First-principles data

At the r²SCAN level, Ba₂CoPtN (P4/mmm) (at p = 4 GPa) shows a computed band gap of 0.00 eV.
At the GGA-PBEsol level, In3VO7 (R3m) shows a computed band gap of 2.59 eV.
At the LDA level, FePtPdMn (I-4m2) (remark: not the ground state) shows a computed band gap of 0.00 eV.
According to HSE06+D3, C₄H₈N₂S₂ (C2/c) (at p = 2 GPa) has a computed band gap of 4.81 eV.